First-principles data

Compound; Space group; Case; Method; Isomeric shift of iridium referred to Ir metal [mm/s]
La2Ir2Al3; C2/m, monoclinic; 193Ir Mössbauer spectroscopy; DFT (r2SCAN); 1.11
Sc3IrZn8; R3m; 193Ir Mössbauer spectrum; DFT (r2SCAN); -1.00
Y3Mg3Ir2Zn; P-62m, hexagonal; 193Ir Mössbauer spectroscopy; DFT (r2SCAN); 2.01
SrLa3Ir; Imma; 193Ir Mössbauer spectrum; DFT (r2SCAN); 3.62
CaIrCuSi2; I-4m2; 193Ir Mössbauer spectrum; DFT (r2SCAN); 0.50
Sc3Ir2Au; P4/mmm, tetragonal; 193Ir Mössbauer spectroscopy; DFT (r2SCAN); 1.28
CdIrCl6; C2, monoclinic; 193Ir Mössbauer spectroscopy; r2SCAN+rVV10; -1.11
Ti11Ir4Ga9; Cmmm, orthorhombic; 193Ir Mössbauer spectroscopy; DFT (r2SCAN); 1.70